Simulation summary

* Nb6MoMn (I4/mmm), (001) surface, ending in 2 Nb over 2 Nb and MoMn: DFT (r2SCAN) electron work function 3.7 eV